Calculated properties

According to PBEsol, ordered Sn₀.₅Ge₂Si₀.₅C (No. 82) has a formation energy of 0.45 eV atom⁻¹.

According to TM, L12 NbRh₃ has a DOS near E_F (about ±0.4 eV) of 0.607 states/eV per atom.

According to HSE06, Au₆Cu₃Ga₂ (No. 2) has a computed band gap of 0.00 eV.

At the r2SCAN level, La₂Pt₂Pd₄B (No. 139) shows a formation energy of -0.87 eV atom⁻¹.

According to N12, Sr₂Ag₂PBi (No. 156) has a DOS near E_F (about ±0.2 eV) of 0.090 states/eV per atom.

According to PET-OMat-S (machine-learned potential), Ti substituting for In (site 1 of 4) in In4Al3PAs6 (R3m) (1 in 12) has a substitutional energy of 0.02 eV.

At the r2SCAN level, the (112̄0) face of PtAu₃ (No. 166) (thickness t = 5.7 Å) shows a DOS near E_F (about ±0.2 eV) of 0.462 states/eV per atom.

At the PET-OMat-S (machine-learned potential) level, TiTa₂Nb₃Ge₃ (No. 146) shows a stiffness matrix element C11 of 186.6 GPa, a stiffness matrix element C12 of 104.8 GPa, a stiffness matrix element C13 of 118.8 GPa, a stiffness matrix element C33 of 238.9 GPa, a stiffness matrix element C44 of 49.90 GPa and a max. Γ phonon freq. (computed cell) of 273.1 cm-1.